First-principles data

| Formula | System | Method | Remark | Distance between N and its nearest neighbor As in the +1 charge state [Å] |
|---|---|---|---|---|
| monoclinic As2Te3 | nitrogen interstitial | DD-RSH-CAM | this charge state isn't settled | 1.86 |